Simulation summary

Task: estimate the DFT-r2SCAN result for Y6Ga2O (P21/c, No. 14).
Answer: density 5.10 g/cm3, energy relative to competing phases 50 meV atom⁻¹, E_coh 4.72 eV atom⁻¹ and DOS at the Fermi level 0.41 per eV per atom

Q: What does r2SCAN+rVV10 give for CdSnAsP (Cc, No. 9)?
A: The density is 5.27 g/cm3, the energy relative to competing phases is 2 meV atom⁻¹ and the E_coh is 3.02 eV atom⁻¹.

Task: estimate the DFT-r2SCAN result for Zn4TeSe2S (I-42m).
Answer: density 5.18 g/cm3, energy relative to competing phases 21 meV atom⁻¹ and E_coh 2.80 eV atom⁻¹

Task: estimate the DFT-r2SCAN result for Sc2BiTe (R-3m, No. 166).
Answer: density 6.72 g/cm3, energy relative to competing phases 45 meV atom⁻¹, E_coh 4.22 eV atom⁻¹ and DOS at the Fermi level 0.56 per eV per atom